According to r2SCAN+rVV10//rev-vdW-DF2, adsorbed Cl atom on Ti5Si3(0001) with mixed Si–Ti termination (remark: the same calculation in rev-vdW-DF2 missed its lab check on binding energies; run without spin, with rev-vdW-DF2's change with spin added; the program warned about an electronic state) has a Gibbs free energy change on adsorption (harmonic) at 200 °C and 10 Pa of -4.19 eV, a Gibbs free energy change on adsorption (harmonic) at 300 °C and 10 Pa of -3.97 eV and a Gibbs free energy change on adsorption (harmonic) at 400 °C and 10 Pa of -3.76 eV.